Simulation summary

Crystal; System; Method; Remark; ΔE_ads of the co-adsorbed reactant pair (negative if favorable) [eV]
NH2/NH-terminated β-Si3N4(0001) (6.0 NH2/nm², 6.0 NH/nm²); etch step (*N)2(*NH)SiBr + HF(g) + H2O(g) → (*N)2(*NH)SiF + HBr(g) + H2O(g) (HF replacing Br, with H2O as the proton's relay), supercell cross-section 1.50 nm²; r2SCAN+rVV10; "not checked against measurements; a proton is already shared or passed in the adsorbed state"; -1.48